Computed values

[r2SCAN+rVV10] BaCoGa (P4/nmm): quadrupole coupling size (Co) = 39.7 MHz, highest NQR line (Co) = 8.51 MHz, field gradient Vzz (Ga) = 4.31 ×10²¹ V/m², field gradient's asymmetry (Ga) = 0.01, quadrupole coupling size (Ga) = 17.8 MHz, highest NQR line (Ga) = 8.92 MHz
[r2SCAN+rVV10] Hg3HfO2F6 (R-3m): quadrupole coupling size (Hf) = 266 MHz, highest NQR line (Hf) = 57.0 MHz
[DFT-r2SCAN] ScIr2B2 (I4/mmm): quadrupole coupling size (Ir) = 511 MHz, highest NQR line (Ir) = 255 MHz, field gradient Vzz (B) = -0.10 ×10²¹ V/m², quadrupole coupling size (B) = 0.102 MHz, highest NQR line (B) = 0.051 MHz
[DFT-r2SCAN] Tl2Pb2OsO6 (C2/m): quadrupole coupling size (Os) = 98.9 MHz, highest NQR line (Os) = 49.5 MHz
[r2SCAN+rVV10] C11H20AuClN2 (C2/c): quadrupole coupling size (Au) = 882 MHz, highest NQR line (Au) = 441 MHz
[DFT-r2SCAN] ScHf2NiIr2Al3 (Amm2): quadrupole coupling size (Hf) = 1443 MHz, highest NQR line (Hf) = 308 MHz
[DFT-r2SCAN] CrIrPt2 (P4mm): quadrupole coupling size (Ir) = 24.2 MHz, highest NQR line (Ir) = 12.1 MHz
[DFT-r2SCAN] PdAuZn4 (C2/m): quadrupole coupling size (Au) = 171 MHz, highest NQR line (Au) = 85.7 MHz
[r2SCAN+rVV10] Cs2OsBr2Cl4 (I4/mmm): quadrupole coupling size (Os) = 748 MHz, highest NQR line (Os) = 376 MHz, field gradient's asymmetry (Br) = 0.27
[DFT-r2SCAN] Ca5Pd2Au (I4/mcm): quadrupole coupling size (Au) = 181 MHz, highest NQR line (Au) = 90.5 MHz
[DFT-r2SCAN] NbRuPt2 (P4/mmm): quadrupole coupling size (Ru) = 28.6 MHz, highest NQR line (Ru) = 8.59 MHz, field gradient Vzz (Pt) = 5.49 ×10²¹ V/m², field gradient's asymmetry (Pt) = 0.31
[DFT-r2SCAN] ErIr3B2 (P6/mmm): quadrupole coupling size (B) = 0.335 MHz, highest NQR line (B) = 0.167 MHz
[r2SCAN+U] CsHg2Np3Cl12 (C2/m): quadrupole coupling size (Hg) = 115 MHz, highest NQR line (Hg) = 58.2 MHz
[DFT-r2SCAN] MgZr4Co2In4 (P2/m): quadrupole coupling size (Co) = 77.6 MHz, highest NQR line (Co) = 16.2 MHz
[DFT-r2SCAN] LaIrPdGa2 (P4/nmm): quadrupole coupling size (Ir) = 158 MHz, highest NQR line (Ir) = 79.1 MHz
[DFT-r2SCAN] PdAuGa3 (Immm): quadrupole coupling size (Au) = 80.5 MHz, highest NQR line (Au) = 42.6 MHz